## amorphous Ga-Zn oxide (Ga:Zn = 1:1), Zn atom (bonded to 4 O and 1 H; to 4 O without the defect; 1.88 Å from the defect) at interstitial H (charge -1; as H on metal; nearest metals Zn at 1.7 Å, Zn at 1.9 Å, Zn at 2.3 Å, Zn at 2.8 Å and Zn at 3.0 Å)
r²SCAN results
remark: such values missed their lab check; a learned potential made the glass; usually not the lowest form at this charge; includes a lasting rearrangement of the glass
quadrupole coupling C_Q of ⁶⁷Zn: -14.0 MHz
field-gradient asymmetry η: 0.83

## amorphous InGaZnO4 with a low mass density of 5.53 g cm⁻³, Zn atom (bonded to 4 O at 1.94 to 2.00 Å), melt-quench model no. 1, without defects
r²SCAN with semicore states results
remark: such values missed their lab check; a learned potential made the glass
quadrupole coupling C_Q of ⁶⁷Zn: 16.0 MHz

## amorphous In-Zn-O with In:Zn = 2:1, Zn atom (bonded to 4 O; 2.32 Å from the defect) at interstitial H (charge +1; as a hydroxyl; nearest metals Zn at 2.3 Å, In at 2.6 Å, In at 2.6 Å, Zn at 2.6 Å and In at 2.9 Å)
LAK on r²SCAN geometries results
remark: such values missed their lab check; a learned potential made the glass
quadrupole coupling C_Q of ⁶⁷Zn: -12.0 MHz

## a-InGaZnO (In:Ga:Zn = 2:1:3), Zn atom (bonded to 4 O; 3.92 Å from the defect) at an O vacancy holding one H (charge +1; as H on metal; the missing O was bonded to 2 In, 1 Ga and 1 Zn; nearest metals In at 2.1 Å, In at 2.3 Å, Ga at 2.3 Å, Zn at 3.0 Å and Zn at 3.4 Å)
LAK on r²SCAN geometries results
remark: such values missed their lab check; a learned potential made the glass; the sign means little, as η is near 1
quadrupole coupling C_Q of ⁶⁷Zn: -18.1 MHz